Simulation summary

Task: estimate the WC result for MgAuSb (space group F-43m, No. 216).
Answer: theoretical band gap 0.00 eV

Q: What does MACE-MPA-0 (machine-learned potential) give for RuFe$_2$AlC (space group P4/mmm, No. 123)?
A: The volume is 11.4 Å³ per atom.

Q: What does SevenNet-0 (machine-learned potential) give for TaW$_6$Ru (space group P4/mmm, No. 123)?
A: The bulk modulus is 296 GPa.

Task: estimate the hybrid DFT (HSE06) result for AgPt$_3$Cu$_2$Al$_3$ (space group Pmm2, No. 25).
Answer: density of states within about 0.2 eV of the Fermi level 0.295 states/eV per atom

Task: estimate the hybrid DFT (HSE06) result for GeC$_2$O$_4$ (space group C2/c, No. 15).
Answer: theoretical smallest direct gap 4.005 eV

Q: What does MS0 give for MgFeSn$_2$O$_6$ (space group R3, No. 146)?
A: The density of states within about 0.2 eV of the Fermi level is 0.504 states/eV per atom, the spin polarisation near the Fermi level is -97.87 % and the largest spin moment on one atom is 3.683 μB.

Task: estimate the MACE-MPA-0 (machine-learned potential) result for Co$_2$Ni (space group Pnma, No. 62).
Answer: volume 10.9 Å³ per atom

Task: estimate the hybrid DFT (HSE06) result for C$_3$H$_6$WN$_2$O$_6$ (space group P2$_1$/m, No. 11).
Answer: theoretical band gap 4.94 eV

Task: estimate the DFT (r2SCAN) result for Ti$_4$Mo$_3$ (space group C2/m, No. 12) (-1.5% equibiaxial strain in (100)).
Answer: density of states within about 0.2 eV of the Fermi level 1.177 states/eV per atom, energy relative to the unstrained cell 5.153 meV/atom and mean in-plane stress, positive in tension -3.121 GPa

Task: estimate the DFT (PBEsol) result for YZrPt$_6$ (space group P4/mmm, No. 123).
Answer: theoretical band gap 0.00 eV

Q: What does evGW@r2SCAN give for Cu4FeSi2S7 (space group C2) (remark: not the ground state)?
A: The theoretical band gap is 2.16 eV.

Q: What does DFT (PBEsol) give for Li2AlGaSSe3 (space group P1)?
A: The volume is 22.1 Å³ per atom.

Task: estimate the DFT (PBEsol) result for Na$_2$InBiBr$_6$ (space group R3, No. 146).
Answer: volume 33.2 Å³ per atom

Q: What does PET-OMat-S (machine-learned potential) give for stannite Cu2CdSnS4 (space group I-42m) (-0.5% uniaxial strain along [110])?
A: The energy relative to the unstrained cell is 0.121 meV/atom and the uniaxial stress, positive in tension is -0.358 GPa.

Q: What does DFT-LDA give for SnPt$_3$S$_4$Se$_4$ (space group P3m1, No. 156) (at a pressure of 1 GPa)?
A: The density of states within about 0.4 eV of the Fermi level is 0.163 states/eV per atom.

Task: estimate the N12 result for Ba$_2$CuAgSb$_2$ (space group P-6m2, No. 187) (+1% [11-20] uniaxial strain).
Answer: volume 29.6 Å³ per atom